First-principles data

compound, space group, case, functional, remark, result
NbAg2, Immm, on the lattice of NbPt2, HSE06, -, bulk elastic modulus 223 GPa
triclinic Ta3NbO10, P1, +3% uniaxial strain along [100], r2SCAN, -, maximum distance from O to its first-shell neighbors 2.200 angstrom; average Poisson strain -0.764 %
tetragonal Fe4Ni2GaPb, P-4m2, -, PBEsol, -, calculated band gap 0.00 eV
tetragonal Pb3CdSe4, I4/mmm, -, r2SCAN, doubtful: the gap is so narrow that the bands may be inverted, CBM effective mass 0.26 mₑ